Simulation summary

S2 Se4 Ta1 W2 (space group P3m1) was studied in r2SCAN+D3(BJ), where its volume equals 20.7 A^3/atom.